Computed values

1. S at the Σ9 (114)[1$\bar{1}$0] symmetric tilt boundary in body-centred cubic Mo, 1.19 at/nm² of solute: RPBE (remark: the same calculation in r2SCAN missed its lab check) strongest-binding-site segregation energy, relative to the most stable site in bulk Mo (negative if bound) -2.55 eV
2. free-standing (111) slab of monoclinic (P21/c) HfO$_{2}$ with 3 cation layers, after adsorption of 4 H$_{2}$O per 49 Å² on each of the two surfaces: HSE06 on r2SCAN+rVV10 geometries (remark: not checked against measurements) E$_{form}$ from bulk monoclinic P21/c and free molecular H$_{2}$O at 0 K -39.2 meV per cation
3. α-cristobalite SiO2(101) with 4.9 single silanols per nm², etch step (*O)Si(CH3)3 + HF(g) → *OH + SiF(CH3)3(g) (HF breaking the last Si-O back bond), 1.63 nm² cell: r2SCAN+rVV10 zero-point energy correction to the barrier relative to the adsorbed reactant -0.01 eV, zero-point energy correction to the TS energy with respect to the isolated reactants 0.09 eV, ZPE correction to E$_{ads}$ (before reaction) 0.1 eV, ZPE(separated products) − ZPE(separated reactants) 0.05 eV
4. Si(100)-2×1 saturated with one OH and one H per dimer (OH groups aligned on one side of the row), band of the Si-O stretch of OH bonded to Si (4 modes per cell), lateral cell size 1.2 nm²: GGA-PBEsol mean length of the bonds involved in the stretch 1.677 Å
5. attack by H$_{3}$PO$_{4}$(aq) on the SiON model cluster Si(NH$_{2}$)$_{2}$(OH)-OSiH$_{3}$ with rupture of the Si–O bond, with 3 extra explicit water molecules and 1 M etchant, via an associative route: LC-ωPBE-D3(BJ)/SMD//B3LYP-D4 (remark: this method missed its lab check; probably overstates the barrier, as another protonated group would leave first; a lower path may exist) maximum Gibbs energy rise from the reactants or any minimum to a later transition state at 25 °C 75.6 kJ/mol, log10 k (Eyring, per bond, k in s⁻¹, 25 °C, 1 M etchant) -0.5
6. gaseous InF(OH)⁻, singlet, anion of: fluoro(hydroxo)indium: ωB97X-D3(BJ) zero-point vibrational energy (ZPVE) 0.370 eV
7. an isolated pair of neutral V and Fe atoms, lowest electronic state found, relative to the separate atoms: scalar-relativistic ωB97M-V (remark: not checked against measurements) E$_{int}$ at R = 1.1 Å 27.52 eV, E$_{int}$ at R = 1.2 Å 14.18 eV, E$_{int}$ at R = 1.3 Å 6.783 eV, E$_{int}$ at R = 1.4 Å 3.072 eV, E$_{int}$ at R = 1.5 Å 1.394 eV, E$_{int}$ at R = 1.6 Å 0.488 eV
8. cyclic C(C(C)(CH$_{2}$))CH(O)CC(C)CHCH adsorbed on Ru(0001): rev-vdW-DF2 minimum bond length from adsorbed-species carbon to surface ruthenium 1.94 Å, minimum bond length from adsorbed-species oxygen to surface ruthenium 1.98 Å, maximum C–C bond distance in the adsorbate 1.57 Å, C–O bond distance in the adsorbate 1.40 Å
9. HfSiO4 [I41/amd], Al on Si's site, charge 0, spin 1/2, about Cs symmetry, nucleus: O with 1 Si at 1.63 Å and 2 Hf at 2.11 to 2.30 Å, 2.79 Å from the atom with the most spin, mean of 2 alike: HSE (remark: a lower, rearranged state exists) atomic p spin population ρ$_{p}$ (PAW sphere) 0.025 electrons
10. bare Rh(111), surface Rh atom (bonded to 9 Rh, and to C of the adsorbate; 0.1 Å above the adsorbate-free surface's top heavy atom) beside intact adsorbed CF3COOH, coverage 1.01 per nm²: RPBE ΔSCF on r2SCAN+rVV10 geometries (remark: its lab check passed, but had no case like this) Fermi-referenced Rh 3d5/2 XPS binding energy calibrated to a single measured peak 307.04 eV, Rh 3d5/2 binding energy shift relative to the substrate peak -0.18 eV
11. amorphous In-Ga oxide (In:Ga = 1:1), Ga atom (bonded to 4 O at 1.82 to 1.90 Å) (the lower in coupling of 2 such), defect-free, quenched sample 4: r²SCAN (remark: such values missed their lab check; a learned potential made the glass) C_Q (e²qQ/h) of ⁷¹Ga -17.6 MHz, asymmetry parameter η of the electric field gradient tensor 0.64
12. hexagonal La2O3 [P-3m1], Er on La's site, with the pure elements as reservoirs: rev-vdW-DF2 with HSE06 band edges (remark: the guest's 4f shell is frozen; not checked against measurements) midgap formation energy 0.09 eV, lowest-formation-energy charge state at midgap 0.00 e
13. amorphous In-Ga-Zn oxide (In:Ga:Zn = 1:3:2), O atom (bonded to 1 In, 1 Ga and 1 Zn; 3.21 Å from the defect) at interstitial H (charge -1; as H on metal; nearest metals In at 1.7 Å, Zn at 1.9 Å, Ga at 2.3 Å, Ga at 2.9 Å and In at 3.3 Å): HSE06 on r2SCAN geometries (remark: such values missed their lab check; a learned potential made the glass; usually not the lowest form at this charge) ¹⁷O quadrupolar coupling constant C_Q 4.65 MHz
14. germanium-doped Hf$_{0.5}$Zr$_{0.5}$O$_{2}$ in the polar Pca2_1 phase, Ge on 6.25% of cation sites, Hf$_{15}$Zr$_{15}$Ge$_{2}$O$_{64}$ SQS (one configuration), (111) film strained biaxially by +1%, collective polarization reversal, anions crossing the cation planes, Pbcm-mediated: r2SCAN+rVV10 transition-state volume per cation 33.11 Å³, calculated bandgap (at the transition state) 4.07 eV
15. monoclinic zirconium oxide, As$_\text{O}$ center, charge +2, spin 1/2, on the O site with 3 Zr at a mean 2.09 Å, about C1 symmetry, nucleus: As with 1 O at 1.90 Å and 3 Zr at 2.58 to 2.86 Å, part of the defect and with the most spin: HSE (remark: this charge is never the stable one) ⁷⁵As nuclear quadrupole coupling constant -364 MHz, η$_{Q}$ 0.78, spin-up minus spin-down electron count in the atom's Voronoi cell 0.516 electrons, PAW-sphere s spin population of the atom 0.013 electrons, atomic p spin population ρ$_{p}$ (PAW sphere) 0.292 electrons, d-projected spin magnetization within the atom's PAW sphere 0.010 electrons
16. bare AlAs(110) surface, reaction Ga (adatom) + Al (top layer) → Ga (top layer) + Al (adatom) (an adatom's exchange into the top layer), 1.36 nm² slab cell: transition-state theory on rev-vdW-DF2//r2SCAN+rVV10 (remark: not checked against measurements) log10 of k in 1/s for the activated step at a temperature of 400 °C 2.6, log10 of k in 1/s for the activated step at a temperature of 550 °C 4.4, log10 of k in 1/s for the activated step at a temperature of 700 °C 5.7
17. F⁻-assisted hydrolysis of the Si–O bond in SiF$_{3}$-OSi(OH)$_{3}$ (SiO$_{2}$ cluster model) in aqueous solution, with 3 extra explicit water molecules and 1 M etchant, via an associative route: r2SCAN-D4/SMD//B3LYP-D4 (remark: this method missed its lab check; the change with temperature is unreliable) log10 k (Eyring, per bond, k in s⁻¹, 80 °C, 1 M etchant) 2.7
18. transition state of the gas-phase protolysis Si(CH3)3(N(CH3)2) + HCl → SiCl(CH3)2(N(CH3)2) + CH4, along the singlet reaction coordinate: ωB97X-D3(BJ) Si-C distance (breaking bond) 2.20 Å, Mayer bond order (MBO) of the Si–C bond being broken 0.55, H-Cl distance (breaking bond) 1.80 Å, Mayer bond order (MBO) of the H–Cl bond being broken 0.35, Si-Cl distance (forming bond) 2.95 Å, MBO of the forming Si–Cl bond 0.24
19. EtOH adsorbed on fluorinated β-Ga2O3(010), with 2.9 terminal F and 8.7 bridging F per nm², coverage 0.73 × 10¹⁴ cm⁻², molecular state: rev-vdW-DF2//r2SCAN+rVV10 (remark: not checked against measurements; the surface is metastable, as it has a lower form) adsorption energy (negative if bound) -1.69 eV
20. amorphous In-Zn oxide (In:Zn = 1:5), Zn atom (bonded to 3 O; to 4 O without the defect; 1.66 Å from the defect) at an O vacancy (charge 0; the missing O was bonded to 4 Zn; nearest metals Zn at 1.4 Å, Zn at 1.7 Å, Zn at 2.1 Å, Zn at 2.5 Å and Zn at 3.6 Å): r²SCAN (remark: not checked against measurements; a learned potential made the glass; with the core hole its sign may differ) initial-state chemical shift of the Zn 1s binding energy from its mean in the defect-free film 1.23 eV, Zn 1s BE shift (initial state only, same atom, defective minus pristine) 0.95 eV
21. gallium zinc oxide (amorphous, 1 Ga per 5 Zn), Zn atom (bonded to 4 O; 3.92 Å from the defect) at an O vacancy holding one H (charge +1; as H on metal; the missing O was bonded to 1 Ga and 2 Zn; nearest metals Ga at 1.9 Å, Zn at 2.0 Å, Zn at 2.6 Å, Zn at 2.8 Å and Zn at 2.9 Å): r²SCAN (remark: such values missed their lab check; a learned potential made the glass; includes a lasting rearrangement of the glass) ⁶⁷Zn quadrupolar coupling constant C_Q -9.6 MHz, asymmetry parameter η of the electric field gradient tensor 0.57
22. LuCd2 [P6/mmm]: PBEsol + Boltzmann transport with electron-phonon scattering (remark: the same calculation in r2SCAN missed its lab check on Hall coefficients for a constant mean free path; the lattice has imaginary phonons at 295 K in one or more functionals; the phonons aren't converged) initial slope dρ_H/dB of the ordinary Hall resistivity for B ∥ a at 295 K (negative if electron-like) -1.27 ×10⁻¹⁰ m³/C, ordinary Hall coefficient R$_{0}$ in the low-field limit (T = 295 K, H ∥ c, negative for electrons) 2.85 ×10⁻¹⁰ m³/C, orientation-averaged normal Hall coefficient at 295 K (low field, negative for n-type conduction) 0.104 ×10⁻¹⁰ m³/C
23. the gas-phase dissociative electron attachment e⁻ + MoCl2I → MoCl2⁻ + I: B2GP-PLYP-D3(BJ)//ωB97X-D3(BJ) (remark: not checked against measurements) thermochemical reaction threshold ΔE(0 K) 0.41 eV
24. Al$_{3}$Y [P6$_{3}$/mmc], Y-rich by 0.2 at.%: r2SCAN + transition-state theory with r2SCAN vibrations (remark: this method missed its lab check on diffusion in compounds; a lower path may exist) activation energy for net-transport (non-tracer) diffusion of Y along the c axis at 300 °C 1.49 eV, log₁₀(D$_{c}$ / cm² s⁻¹) for net Y transport at 100 °C (non-tracer) -24.7, log₁₀(D$_{c}$ / cm² s⁻¹) for net Y transport at 300 °C (non-tracer) -17.6, log₁₀(D$_{c}$ / cm² s⁻¹) for net Y transport at 400 °C (non-tracer) -15.6, Arrhenius pre-exponential term for net Y transport diffusivity along [001], not tracer diffusivity 3e-05 cm²/s, activation volume ΔV* of the net-transport diffusion coefficient of Y along c (not the tracer coefficient) 0.31 atomic volumes